Computed values

| Compound | Space group | System | Method | Thermoelectric power from the band structure alone for 10¹⁹ electrons/cm³ at 300 K [uV/K] | Seebeck coefficient at 300 K and a hole concentration of 10¹⁹ cm⁻³ in the constant relaxation time approximation [uV/K] |
|---|---|---|---|---|---|
| ZnCdHg2S4 | P2, #3 | temperature: 300, doping: 19 | a constant relaxation time in r2SCAN with spin-orbit coupling | -71 | 348 |